First-principles data

BaCa₂Mg₂In₂ [#166], Pb_In, 1 of 8 replaced / DFT-r2SCAN / cell length a 5.134 Å / unit-cell parameter c 30.35 Å / mean dopant-site bond length (CN = 3) 3.018 Å / ΔV_atom/V_atom -0.501 %
TaRhP (010) [#62], slab thickness = 7.5 Å / DFT-PBEsol / surface energy per unit area 2.5 J/m^2